DFT results

Formula	System	Method	Remark	Binding energy (positive if bound) relative to 2 separate atoms of interstitial F 4.9 Å into the GaN (Fermi level at the VBM of GaN) [eV]	Binding energy (positive if bound) relative to 2 separate atoms of interstitial F 4.9 Å into the GaN (Fermi level at mid-gap of GaN) [eV]
missing nitrogen atom with 2 added fluorine atoms near the interface of SiO2 with the polar faces of GaN	in the GaN, 1.3 Å away from interface 1 with SiO2, gallium face (0001)	DFT-r2SCAN	one site in one model; the defect moves or rebonds away from this site; includes a wider rearrangement of the stack; a lower state of another sort isn't counted; its rebonding leaves an atom further out short of a bond; not checked against measurements	7.68	7.68